DFT results

one adsorbed Zn atom on an Mo(110) substrate, unreacted with the surface
functional: RPBE
remark: the same calculation in r2SCAN+rVV10 missed its lab check
energy released on adsorbing a free atom from vacuum (positive if exothermic): 1.13 eV

single Fe adatom on hydroxylated monoclinic HfO2(-111), with 2.3 terminal OH and 2.3 bridging OH per nm², unreacted with the surface
functional: PBEsol
remark: the same calculation in r2SCAN+rVV10 missed its lab check
energy released on adsorbing a free atom from vacuum (positive if exothermic): 2.14 eV

single Fe adatom on β-Si3N4(10-10) with 4.5 NH2 and 4.5 NH per nm², unreacted with the surface
functional: r²SCAN+rVV10
remark: this method missed its lab check; may include a change of the surface itself; rests on an intact structure that is metastable against reacting with the surface
energy released on adsorbing a free atom from vacuum (positive if exothermic): 1.27 eV